Computed values

wurtzite AlN (P6₃mc), Si–vacancy complex (Si(Al)–V(N)), charge -1, spin 1/2, about Cs symmetry, nucleus: Al with 3 N at 2.00 to 2.01 Å, with the most spin | PBEsol on HSE06 geometries (remark: the isotropic part lacks core polarization) | ²⁷Al isotropic hyperfine coupling constant 30.3 MHz | axial part b of the aluminum-27 hyperfine interaction (A∥ = A_iso + 2b) 11.5 MHz